| Crystal | Space group | Case | Method | Result |
|---|---|---|---|---|
| rhombohedral Pt3Cu2 intermetallic | R-3m | neutral platinum antisite on the copper site (PtCu), 35-atom supercell | GGA-PBEsol | average DOS within approximately ±0.4 eV of the Fermi level 0.848 states/eV per atom |
| VWMoRu | F-43m | - | GGA-PBEsol | average DOS within approximately ±0.4 eV of the Fermi level 1.003 states/eV per atom |
| trigonal Co12Al11CdSi6 (cobalt aluminum cadmium silicide) | P31m | - | HSE12s | average DOS within approximately ±0.4 eV of the Fermi level 0.452 states/eV per atom |
| Fe2AgS3 | Cmce | Bi substituting for S (4-fold site), 1 in 12 | BEEF-vdW | average DOS within approximately ±0.4 eV of the Fermi level 0.795 states/eV per atom; spin polarization near the Fermi level -15.99 %; total spin magnetic moment of the cell 26.1 μB; maximum local spin moment 3.143 μB |